Simulation summary

[DFT (PBE)] CdSiO3 [C2/m], -4.5% biaxial strain in the (100) plane: direction-averaged in-plane stress σ_ip (positive for tension) = -7.410 GPa
[DFT (PBEsol)] beta-Si₃N₄ [P6₃/m], (0001)-plane biaxial strain: +2%: direction-averaged in-plane stress σ_ip (positive for tension) = 10.57 GPa
[DFT (PBEsol)] OI-HfO₂, (100)-plane biaxial strain: +1.6%: direction-averaged in-plane stress σ_ip (positive for tension) = 5.330 GPa
[WC] TiSiO₄ [C2], (001)-plane biaxial strain: +1.5%: direction-averaged in-plane stress σ_ip (positive for tension) = 2.289 GPa
[DFT (PBE)] GeSi₂O₆ [C222], (001)-plane biaxial strain: +0.8%: direction-averaged in-plane stress σ_ip (positive for tension) = 0.749 GPa
[DFT (PBEsol)] HfSiO₄ [Fmmm], (100)-plane biaxial strain: +2.4%: direction-averaged in-plane stress σ_ip (positive for tension) = 3.040 GPa
[DFT (PBE)] PtCu₃Sn₄ [P2/m], (010)-plane biaxial strain: -1%: direction-averaged in-plane stress σ_ip (positive for tension) = -1.097 GPa
[DFT (PBEsol)] NbRuCuAl [Pmmm], (001)-plane biaxial strain: +2.4% (remark: doubtful): direction-averaged in-plane stress σ_ip (positive for tension) = 9.054 GPa
[rev-vdW-DF2] Nb3MoSe8 [Pmm2], +3% biaxial strain in the (010) plane, other dimensions held: direction-averaged in-plane stress σ_ip (positive for tension) = 5.010 GPa
[DFT-LDA] WS₃ [Pm3̄m], (001)-plane biaxial strain: +4.5%: direction-averaged in-plane stress σ_ip (positive for tension) = 9.102 GPa
[DFT (PBE)] Sr₃ZrTi₂O₉ [P4/mmm], (001) biaxial strain, ε_∥ = +3%, ε_⊥ = 0: direction-averaged in-plane stress σ_ip (positive for tension) = 9.937 GPa
[DFT (PBE)] Cu₃CoNi₂P₃ [Amm2], (010)-plane biaxial strain: -1% (remark: doubtful): direction-averaged in-plane stress σ_ip (positive for tension) = -1.917 GPa